DFT results

Crystal & Case & Theory & Remark & (+1/0) charge transition level above the VBM of amorphous ZrO₂ [eV] \\
\hline
substitutional Al on an Zr site near the amorphous ZrO₂/amorphous Al₂O₃ interface & 0.7 Å into the amorphous ZrO2 from interface 1, at a site bonded to 7 O & r2SCAN meta-GGA & one site in one model; a metastable level in HSE06; includes a wider rearrangement of the stack; involves a charge at which the stack's own anions bond to each other; not converged with the cell's size; the same calculation in HSE06 missed its lab check & 1.00 \\